First-principles data

PET-OMAD-S (machine-learned potential) predicts that Hf5TiMo2C4N4 (space group C2) has a formation enthalpy of -1.18 eV atom⁻¹. v2-sregTM gives orthorhombic Co4RhNiAl6 (space group Imm2) a spin polarisation near the Fermi level of 33.16 % and a maximum local spin moment of 0.484 μB.